Calculations on interstitial H near the interface of Si3N4 on the polar faces of Al0.25Ga0.75N (5.8 Å into the Al0.25Ga0.75N from interface 2, the N face, (000-1), of Al0.25Ga0.75N against Si3N4, bonded to 1 N at charge +1, bonded to 3 Al at charge -1, Fermi level at the VBM of Al0.25Ga0.75N, against H2 molecules) with HISS (remark: one site in one model; its depth differs with its charge; not checked against measurements) yield a formation energy (charge -1) of 5.24 eV. With scalar-relativistic ωB97M-V, we obtain for the isolated neutral Cl–Sc diatomic system (vs. Ecm, classical scattering on the repulsive part of V(r), lowest state found) (remark: not checked against measurements) a momentum-transfer cross section (at 100 eV) of 3.41 Å², a momentum-transfer cross section (at 300 eV) of 1.98 Å², a momentum-transfer cross section (at 1000 eV) of 0.911 Å² and a momentum-transfer cross section (at 3000 eV) of 0.399 Å². Calculations on charge-compensated wurtzite Al0.83Sc0.17N with 2.08% of the cation sites and 2.08% of the N sites vacant (0 GPa, Al39Sc8N47 quasirandom supercell, single configuration) with HSE06 on r2SCAN+rVV10 geometries (remark: this method missed its lab check) yield a calculated band gap (counting any defect levels) of 2.06 eV. With r2SCAN+rVV10, we obtain for the reaction O-[C6H11]* + Ru(EtCp)2 → O-Ru(EtCp)* + [C6H11]EtCp (Ru(EtCp)2 = bis(ethylcyclopentadienyl)ruthenium) at a full inhibitor layer of 3-hexyne (bound by hexyne + H* → C6H11*; 2.7 per nm²), less one molecule per cell, on amorphous TiO2 with 4.1 OH per nm² (1.46 nm² cell) (remark: an unconfirmed saddle; one patch of a glass that a learned potential made) a reacting C-C distance at the transition state of 1.52 Å, a reacting Ru-O distance at the transition state of 2.08 Å, a reacting C-O distance at the transition state of 1.84 Å, a reacting Ru-C distance at the transition state (shortest of 5) of 2.14 Å and a reacting Ru-C distance at the transition state (longest of 5) of 2.68 Å. Calculations on the reaction AlH2(acac)* → AlH(acac)* + H* on Ni(111) (acac: acetylacetonate) with harmonic transition-state theory on r2SCAN+rVV10//rev-vdW-DF2 (remark: the same calculation in rev-vdW-DF2 missed its lab check on barriers) yield a log10 of the backward rate constant in s⁻¹ (300 °C, per site at unit coverages) of 6.3 and a log10 of the reaction probability per collision from the gas (300 °C) of 0.0. With r2SCAN, we obtain for C substituting for Si at the Σ3 (112)[1-10] symmetric tilt boundary in fluorite CoSi2 (substitutional at a Si site 3.3 Å from the GB plane, one solute per 1.04 nm²) (remark: not checked against measurements) a segregation energy from a substitutional site in bulk CoSi2 (negative if bound) of -0.19 eV. Calculations on the reaction TiI4* + Si* → TiI3* + SiI* on Si-terminated C54-TiSi2(111) with r2SCAN+rVV10//rev-vdW-DF2 (remark: this method puts whole depositions too far uphill; the surface itself rearranges) yield a reaction energy (each species adsorbed separately) of -0.54 eV. Calculations on the reaction [C6H8]H* + RuO4 → [C6H8]ORuO2(OH)* at a full inhibitor layer of 1-hexyne (bound by BuCCH → C6H9* + ½ H2; 6.1 per nm²) on bare copper(111) (lateral cell area: 1.48 nm²) with rev-vdW-DF2//r2SCAN+rVV10 (remark: not checked against measurements) yield a reaction energy (from the separated reactants to the adsorbed products) of -1.04 eV. With PBEsol ΔSCF on r2SCAN+rVV10 geometries, we obtain for an I atom (bonded to Si) of intact adsorbed SiH2I2 on O-covered Ir(111) (0.25 ML, fcc sites, 2×2) (at a coverage of 0.98/nm²) (remark: its lab check passed, but had no case like this; at best metastable, as a reacted form is lower; a charge-transfer final state, so the main line may lie higher) a core-level I 3d5/2 binding energy (from the Fermi level, calibrated to one measured line) of 618.50 eV. With ωB97M-V//r2SCAN+rVV10, we obtain for SiMe3(NMe2) adsorbed on amorphous Al2O3 with 7.2 F per nm² (molecularly adsorbed at 0.90 per nm²) (remark: not checked against measurements; one small patch, and a learned potential made the glass; the surface is metastable, as it has a lower form; a bond of the surface opens) an adsorption energy (negative if bound) of -2.00 eV. With r2SCAN+rVV10, we obtain for a (001)-oriented SrRuO3/P4mm-PbTiO3/SrRuO3 heterostructure with SrO-terminated electrodes under short-circuit boundary conditions (17 cation planes thick, ending in TiO2, cubic perovskite SrRuO3 strained to fit the film, abrupt single-domain model, with Zr in place of all the outermost cations at its top interface, polarized toward the top interface, at the interface that the polarization points away from) (remark: not checked against measurements) an areal density of contacts from the film's Ti to the electrode's O of 6.6 per nm², a shortest length of contacts from the film's Ti to the electrode's O of 2.20 Å, a mean length of contacts from the film's Ti to the electrode's O of 2.20 Å, an areal density of contacts from the film's O to the electrode's Sr of 26.6 per nm², a shortest length of contacts from the film's O to the electrode's Sr of 2.58 Å and a mean length of contacts from the film's O to the electrode's Sr of 2.58 Å. Calculations on C on Si's site next to P on Si's site in β-Si3N4 (space group P63/m) (in its lowest form at each charge) with HSE06 (remark: its two charges lie on unlike sites or axes; not checked against measurements) yield a transition level above valence band (+1/0) of 3.07 eV, a pressure coefficient of the transition level's height above the valence band (+1/0) of 3 meV/GPa and a pressure coefficient of the transition level's depth below the conduction band (+1/0) of 11 meV/GPa. Calculations on the band of the Si-H stretch of SiH2 bonded to two Si (the lower in wavenumber of 2 such; one mode per cell) at the reacting site before the step H* + H* → H2(g) (with both atoms from the first of two neighbouring top atoms that aren't dimerised (SiH-H and GeH-H); each site atom also has an outer H) on H-passivated Si(001)-2×1 (lateral cell size 2.4 nm²) with PBEsol yield a harmonic wavenumber of 2082 cm-1. With PBEsol + Boltzmann transport with a constant relaxation time, we obtain for CoSb2 (space group Pnnm) (r2SCAN structure, axes c < a < b) (remark: the same calculation in r2SCAN missed its lab check on Hall coefficients for a constant mean free path; a component's sign depends on the scattering that is assumed; so anisotropic that a polycrystal's value can lie far from the mean) an ordinary weak-field Hall coefficient at 295 K (negative if electron-like) (field along a) of -1.48 ×10⁻¹⁰ m³/C, an ordinary weak-field Hall coefficient at 295 K (negative if electron-like) (field along b) of -1.13 ×10⁻¹⁰ m³/C, an ordinary weak-field Hall coefficient at 295 K (negative if electron-like) (field along c) of 13.5 ×10⁻¹⁰ m³/C and an ordinary weak-field Hall coefficient at 295 K (negative if electron-like) (averaged over directions) of 3.63 ×10⁻¹⁰ m³/C. Calculations on a free-standing (110) film of 16 cation layers cut from monoclinic (P21/c) ZrO2 (bare) with r2SCAN+rVV10 (remark: this method missed its lab check) yield a change from the bulk in the spacing between cation layers 1 and 2 (counted from the surface, mean of both faces) of -16.3 %, a change from the bulk in the spacing between cation layers 2 and 3 (counted from the surface, mean of both faces) of 7.2 %, a change from the bulk in the spacing between cation layers 3 and 4 (counted from the surface, mean of both faces) of -4.4 %, a change from the bulk in the spacing between cation layers 4 and 5 (counted from the surface, mean of both faces) of 1.7 %, a change from the bulk in the spacing between cation layers 5 and 6 (counted from the surface, mean of both faces) of -1.1 % and a change from the bulk in the spacing between cation layers 6 and 7 (counted from the surface, mean of both faces) of 0.4 %. Calculations on the reaction Mo((CH3)3CN)2(N(CH3)2)2* → Mo((CH3)3CN)(N(CH3)2)2* + (CH3)3CN* on Mo(110) precovered with 9.1 NH per nm² (1.75 nm² cell) with rev-vdW-DF2 (remark: this method missed its lab check on clean surfaces' barriers; it may split as it lands; the layer rearranges into a higher form than its reference, and a lower one may exist) yield an activation barrier from the adsorbed reactant of 1.37 eV. Calculations on Ti-O bond scission in Ti(OH)3-OSi(OH)3 (Ti silicate cluster model) by H2O2 in water without O-O bond cleavage (microsolvated by 3 extra waters, 1 mol/L etchant, metal binds the entering ligand first) with PBE0-D3(BJ)/SMD//B3LYP-D4 (remark: this method missed its lab check; a lower path may exist; the metal has fewer neighbors than in many solids, so may react far more easily than its film; the metal may hold too few waters; ωB97M-V's barriers on metals are below measured ones; forms with a further bridge, which can be much lower, were left out) yield a Gibbs energy barrier at 25 °C (largest rise from the reactants or any minimum reached first) of 47.0 kJ/mol and a log10 of the Eyring rate per bond in s⁻¹ (25 °C, 1 mol/L of etchant) of 4.6. Calculations on substitutional tungsten on the hafnium site (W_Hf) in monoclinic HfO2 (space group P21/c) (ground-state structure at each charge state q) with DD-r2SCAN (remark: not checked against measurements) yield a lowest principal value of the elastic dipole (positive if it expands the crystal) (charge +2, Fermi level at the valence band top) of -13.7 eV, a middle principal value of the elastic dipole (positive if it expands the crystal) (charge +2, Fermi level at the valence band top) of -5.4 eV and a highest principal value of the elastic dipole (positive if it expands the crystal) (charge +2, Fermi level at the valence band top) of -2.9 eV. With ωB97X-D3(BJ), we obtain for gaseous OsO4⁺ (doublet, cation of: osmium tetroxide) a shortest Os-O distance (center to ligand) of 1.659 Å, a longest Os-O distance (center to ligand) of 1.805 Å, a smallest O-Os-O angle of 101 degrees and a largest O-Os-O angle of 111 degrees. With r2SCAN+rVV10//rev-vdW-DF2, we obtain for CCHCHCC* on Al/Co-terminated CoAl(110) (remark: the same calculation in rev-vdW-DF2 missed its lab check; the slab's lower magnetic state isn't used) a formation energy (against CH4(g) and H2(g)) of 6.41 eV. With HSE06, we obtain for an N dangling bond (backed by two Si) with S in place of the N near the interface of Si4O5N2 on Si(001) (in the amorphous Si4O5N2, 4.5 Å away from interface 2) (remark: one site in one model; shallow levels aren't counted) a stable charge across the gap of Si of 0.00 e. Calculations on the reaction Ta(NH2)Cl2* + H* → Ta(NH2)Cl* + HCl* on N-terminated ε-TaN(10-11) with harmonic transition-state theory on optB88-vdW//rev-vdW-DF2 (remark: the same calculation in rev-vdW-DF2 missed its lab check on barriers; a much lower path may exist; the saddle is mainly another motion than the bond's breaking; a reactant or product has no intact minimum) yield a log10 of the forward rate constant in s⁻¹ (200 °C, per site at unit coverages) of -19.0, a log10 of the forward rate constant in s⁻¹ (300 °C, per site at unit coverages) of -13.1 and a log10 of the forward rate constant in s⁻¹ (400 °C, per site at unit coverages) of -9.0. Calculations on the gas-phase reaction Sc(N(CH3)2)3 → ScH(N(CH3)2)2 + CH3NCH2 with ωB97M-V//PBE0-D3(BJ) (remark: not checked against measurements) yield a reaction enthalpy at 298 K of 188.6 kJ/mol. With harmonic transition-state theory on RPBE//rev-vdW-DF2, we obtain for the elementary step CHCC* + * → CH* + C2* on W(110) a log10 of the forward rate constant in s⁻¹ (200 °C) of 9.8, a log10 of the forward rate constant in s⁻¹ (300 °C) of 10.4, a log10 of the forward rate constant in s⁻¹ (400 °C) of 10.8 and a log10 of the backward rate constant in s⁻¹ (300 °C, per site at unit coverages) of -1.4. Calculations on the gas-phase dissociative electron attachment e⁻ + CoCl2(NCMe) → CoCl(NCMe)⁻ (rearranged) + Cl (NCMe: acetonitrile) with r2SCAN-D4//ωB97X-D3(BJ) (remark: not checked against measurements; a ground state's spin is unsure) yield a thermochemical threshold energy at 0 K of 2.41 eV. With rev-vdW-DF2, we obtain for the reaction Ti(N(CH3)2)2Cl2* + H* → Ti(N(CH3)2)2Cl* + HCl* on Al-terminated γ-TiAl(110) (remark: this method puts whole depositions too far uphill) a reaction energy (each species adsorbed separately) of 1.91 eV. Calculations on O2 adsorbed on the Si-terminated (112) surface of tetragonal MoSi2 with rev-vdW-DF2 (remark: this method missed its lab check; the surface itself rearranges; some starts fell apart, so it may be short-lived) yield an adsorption energy (negative if bound) of -2.32 eV and a formation energy (against H2O(g) and H2(g)) of 2.53 eV. Calculations on rutile-type TiO2 with 1 Ge substituted for Ti per 8 formula units (stress-free, space group C2/m, the ideal rutile cell's axes a ≤ b, single domain at 0 K and fixed strain) with PBEsol (remark: the same calculation in r2SCAN+rVV10 missed its lab check; undoped rutile TiO2 comes out much too soft) yield a lowest principal static permittivity of 97.4, a middle principal static permittivity of 184 and a highest principal static permittivity of 203. Calculations on the reaction in which the OH⁻ anion, accompanied by the N(CH3)4⁺ cation, splits the Si–C bond of Si(OH)3–CH3 (a cluster model of a low-permittivity organosilicate) in water (explicit solvation by 3 extra waters, 1 molar etchant in preassociated form, associative channel) with ωB97M-V/C-PCM//B3LYP-D4 (remark: this method missed its lab check) yield a Gibbs energy of the reactant complex relative to the separated reactants (25 °C) of -17.4 kJ/mol, a Gibbs energy of the first transition state relative to the separated reactants (Si-O forms, 25 °C) of 36.4 kJ/mol, a Gibbs energy of the intermediate relative to the separated reactants (adduct, 25 °C) of 19.9 kJ/mol, a Gibbs energy of the second transition state relative to the separated reactants (Si-C breaks and H transfer, 25 °C) of 104.5 kJ/mol and a Gibbs energy of the product complex relative to the separated reactants (25 °C) of -107.6 kJ/mol. Calculations on the reaction Co(Cp)* + O* → Co* + cyclo[CH(O)CHCHCHCH]* on Co(0001) with harmonic transition-state theory on rev-vdW-DF2 (remark: this method missed its lab check on barriers; the saddle is only one stage's, and another may be higher; a lower path, on which other bonds change too, may exist; DFT didn't follow the whole path) yield a log10 of the forward rate constant in s⁻¹ (200 °C, per site at unit coverages) of -10.7, a log10 of the forward rate constant in s⁻¹ (300 °C, per site at unit coverages) of -6.8, a log10 of the forward rate constant in s⁻¹ (400 °C, per site at unit coverages) of -4.0 and a log10 of the backward rate constant in s⁻¹ (300 °C, per site at unit coverages) of 4.9. Calculations on the reaction O-Hf(NEtMe)3* + O3 → O-Hf(NEtMe)2(NMeCHMe-OOOH)* (oxidant's insertion; following O-H* + Hf(NEtMe)4 → O-Hf(NEtMe)3* + HNEtMe; the grafted Hf is bonded to one O and one OH of the surface) on α-cristobalite SiO2(101) with 4.9 single silanols per nm² (1.63 nm² cell) with r2SCAN+rVV10 yield a zero-point correction to the transition-state energy (relative to the separated reactants) of -0.07 eV and a zero-point correction to the reaction energy (from the separated reactants to the product) of 0.11 eV. Calculations on the gas-phase reaction GaH2(SiMe3) → GaH2 + SiMe3 with PBE0-D3(BJ) yield a Ga-Si distance to the leaving ligand in the reactant of 2.412 Å, a total Wiberg-Mayer bond order to the leaving ligand of 0.94, a relaxed force constant of the bond that breaks of 132 N/m, a Bader charge on the leaving ligand in the reactant of 0.01 e and an electronic dissociation energy to unrelaxed fragments of 288 kJ/mol.